DFT results

AuHfN (space group R-3m), 197Au Mössbauer spectrum; DFT-r2SCAN; quadrupole splitting (Au) -1.11 mm/s; field gradient Vzz (Au) -10.4 ×10²¹ V/m²; field gradient's asymmetry (Au) 0.00
GaZn2Ir2 (space group P4/mbm), recoil-free γ-ray resonance absorption by iridium-193; DFT-r2SCAN; quadrupole splitting (Ir) -0.11 mm/s; field gradient Vzz (Ir) -0.67 ×10²¹ V/m²; field gradient's asymmetry (Ir) 0.73
Sr5Pt2Au (space group I4/mcm), 197Au Mössbauer spectrum; DFT-r2SCAN; quadrupole splitting (Au) -1.50 mm/s; field gradient Vzz (Au) -14.1 ×10²¹ V/m²; field gradient's asymmetry (Au) 0.00
AlIrCa2 (space group R3m), recoil-free γ-ray resonance absorption by iridium-193; r2SCAN+rVV10; quadrupole splitting (Ir) 0.81 mm/s; field gradient Vzz (Ir) 5.28 ×10²¹ V/m²; field gradient's asymmetry (Ir) 0.00
Y2Ir2Al3 (space group C2/m), 193Ir Mössbauer spectrum; DFT-r2SCAN; quadrupole splitting (Ir) 2.99 mm/s; field gradient Vzz (Ir) 17.2 ×10²¹ V/m²; field gradient's asymmetry (Ir) 0.91
TlAg2AuBr8 (space group P-1), 197Au Mössbauer spectrum; r2SCAN+rVV10; quadrupole splitting (Au) -0.57 mm/s; field gradient Vzz (Au) -5.24 ×10²¹ V/m²; field gradient's asymmetry (Au) 0.41
Pt2IrMg (space group Cmmm), recoil-free γ-ray resonance absorption by iridium-193; DFT-r2SCAN; quadrupole splitting (Ir) 1.76 mm/s; field gradient Vzz (Ir) 11.3 ×10²¹ V/m²; field gradient's asymmetry (Ir) 0.16
Zn9AuRh2 (space group P4/mmm), recoil-free γ-ray resonance absorption by gold-197; DFT-r2SCAN; quadrupole splitting (Au) 0.29 mm/s; field gradient Vzz (Au) 2.78 ×10²¹ V/m²; field gradient's asymmetry (Au) 0.00
CaAu3Ga (space group Pa-3), 197Au Mössbauer spectrum; DFT-r2SCAN; quadrupole splitting (Au) -2.13 mm/s; field gradient Vzz (Au) -19.4 ×10²¹ V/m²; field gradient's asymmetry (Au) 0.47
IrRhVTa (space group I-4m2), recoil-free γ-ray resonance absorption by iridium-193; DFT-r2SCAN; quadrupole splitting (Ir) 0.19 mm/s; field gradient Vzz (Ir) 1.15 ×10²¹ V/m²; field gradient's asymmetry (Ir) 0.62
IrRh5Hf6 (space group Immm), recoil-free γ-ray resonance absorption by iridium-193; DFT-r2SCAN; quadrupole splitting (Ir) -0.11 mm/s
In3IrSr3 (space group C2/m), recoil-free γ-ray resonance absorption by iridium-193; DFT-r2SCAN; quadrupole splitting (Ir) -2.38 mm/s; field gradient Vzz (Ir) -15.4 ×10²¹ V/m²; field gradient's asymmetry (Ir) 0.12